First-principles data

With PET-OMat-S (machine-learned potential), we obtain for NiRu3Al3 (Cm, #8) a mean atomic volume of 13 Å^3/atom.
With DFT (PBEsol), we obtain for InGaSe3 (C2/m, #12) a mean atomic volume of 24 Å^3/atom.
With PET-OMat-S (machine-learned potential), we obtain for La2FeAlO6 (P4/mmm, #123) a mean atomic volume of 11 Å^3/atom.
Calculations on NbMoRuCo (Pmmm, #47) (biaxial ε∥ = +0.5%, (100) plane) with DFT (PBEsol) yield a mean atomic volume of 14 Å^3/atom.